## H-terminated Si(100)-(2×1) (one H per dimer atom), band of the skeletal bend at B bonded to two Cl and Si (mixed with the skeletal bend at Si bonded to B and three Si; motion of the slab's own bonds; one mode per cell) at the reacting site after the step Si-H* + BCl3 → Si-BCl2* + HCl, slab model with a cell area of 1.2 nm²
r²SCAN+rVV10 results
remark: not checked against measurements; this method's intensities are noisy on Si and Ge, and weak ones by twofold or more; the product may have lower forms; less sure, as it couples to atoms that were held
out-of-plane IR intensity per cell: 0.1 km/mol

## (benzene)(1,3-cyclohexadiene)ruthenium adsorbed on amorphous SiO2 with 4.1 F per nm², undissociated, 0.69 molecules/nm²
RPBE-D3//r²SCAN+rVV10 results
remark: not checked against measurements; one small patch, and a learned potential made the glass; the surface is metastable, as it has a lower form
E_ads (negative for stable adsorption): -0.64 eV

## the gas-phase reaction GeFCl3 → GeCl3 + F
a collision-limit estimate on ωB97M(2)//PBE0-D3(BJ) results
remark: not checked against measurements
upper bound on log10(k∞/s⁻¹) at 200 °C: -38.0
upper bound on log10(k∞/s⁻¹) at 300 °C: -28.3
upper bound on log10(k∞/s⁻¹) at 400 °C: -21.5

## zincblende CdS, Si substitutional on Cd, at the chemical-potential limit giving the lowest formation energy, Δμ(Si) = 0 eV, Δμ(Cd) = -0.39 eV (elemental references)
r²SCAN with HSE06 band edges results
remark: not checked against measurements
E_form at the VBM (q = +2): -2.11 eV
formation energy for EF in the middle of the band gap: 0.00 eV

## CH2CHCCH2* → CH2CHCCH* + H* on Rh(211)
RPBE//rev-vdW-DF2 results
remark: not checked against measurements
ΔE of reaction with adsorbates at infinite separation: -0.44 eV

## dissociation of adsorbed SiCl into adsorbed Cl and Si on W(110)
harmonic transition-state theory on rev-vdW-DF2 results
remark: this method missed its lab check on barriers; the saddle is mainly another motion than the bond's breaking
log10 of the forward rate constant in s⁻¹ at 200 °C: 7.9
log10 of the forward rate constant in s⁻¹ at 300 °C: 8.7
log10 of the forward rate constant in s⁻¹ at 400 °C: 9.2
log10 of the reverse reaction rate per site in s⁻¹ at unit coverages and 300 °C: 3.1

## O interstitial in an amorphous In-Ga mixed oxide (In:Ga = 3:1 by moles of metal), site where the 0 charge state forms a peroxide anion, each O coordinated to two In, at 2.23 and 2.24 Å for one O and 2.07 and 2.17 Å for the other
HSE results
remark: a learned potential made the glass; not checked against measurements, and a related check on crystals missed; the RPA puts such levels lower in energy; one site in one model
transition level (2-/0) below Ec: 0.67 eV

## single Au atom on suspended h-BN monolayer with a tetravacancy centred on one N whose 6 edge atoms are each terminated by one H
rev-vdW-DF2 on r²SCAN+rVV10 geometries results
remark: not checked against measurements
out-of-plane migration barrier through the layer from the landing site: 1.15 eV